- WCl5 adsorbed on bare Cu(100), coverage 0.99 per nm², intact: rev-vdW-DF2 (remark: the same calculation in r2SCAN+rVV10 missed its lab check) adsorption energy (negative if bound) -2.54 eV
- clean (110) surface of GaAs, Ru atom (bonded to 4 O, and to As of the surface) of intact adsorbed RuO4, 0.74 nm⁻² coverage: r2SCAN ΔSCF on r2SCAN+rVV10 geometries (remark: not checked against measurements; partly dissociated, with a bond stretched by over 18%; a bond of the surface opens; less sure for a transition metal in a compound) initial-state part of the Ru 3d5/2 shift (relative to Ru bonded to 4 O in gaseous RuO4) -3.62 eV
- free-standing rock-salt (Fm-3m) AlN(100) slab with 8 cation layers, 2 adsorbed H2O per face in a 2×2 cell (32 Å²): r2SCAN+rVV10 (remark: not checked against measurements; it may have no barrier to the lower form; only metastable) polar displacement of the cations relative to the anions in the film's middle (in-plane magnitude) 0.040 Å, polar displacement of the cations relative to the anions in the film's middle (out-of-plane magnitude) 0.000 Å
- clean platinum (111) surface, ordered monolayer of the phosphonic acid C4H11O3P (R-PO(OH)2 → RPO3H* + ½ H2, R = butyl), Γ = 3.75 molecules nm⁻², 1/cell: r2SCAN+rVV10 on rev-vdW-DF2 geometries (remark: this kind of calculation missed its lab check; such changes were mostly too negative) change in work function on coating -1.76 eV
- AlP (F-43m) with S on 3.12% of the P sites (7.6×10²⁰ cm⁻³), periodic array of neutral dopants, at the undoped r2SCAN lattice, no spin-orbit coupling: TASK on r2SCAN geometries (remark: not checked against measurements) Fermi level above the conduction band edge 0.360 eV
- ZrHfO4 [Pc, monoclinic], Sr(Hf)-W(Hf), ordered alloy, lowest-energy configuration for each charge state: r²SCAN (remark: the supercell may bias an open shell's anisotropy; not checked against measurements) lowest principal value of the elastic dipole (positive if it expands the crystal) (charge -2, Fermi level at the valence band top) 11.4 eV, middle principal value of the elastic dipole (positive if it expands the crystal) (charge -2, Fermi level at the valence band top) 17.9 eV, highest principal value of the elastic dipole (positive if it expands the crystal) (charge -2, Fermi level at the valence band top) 23.5 eV
- gas-phase dissociative electron attachment e⁻ + SnH2(NMe2)2 → SnH(NMe2)2⁻ + H: CCSD(T)//ωB97X-D3(BJ) (remark: not checked against measurements) thermochemical threshold energy at 0 K 0.91 eV
- H_i in a-In-Hf-O (In:Hf = 5:1), EF − E_CBM = 0, Δμ = 0 with respect to ½H2: HSE06 (remark: a learned potential made the glass; not checked against measurements) standard deviation over samples of the formation energy at the most stable site (charge +1) 0.16 eV, standard deviation over samples of the formation energy at the most stable site (charge -1, counting only the hydride at -1) 0.13 eV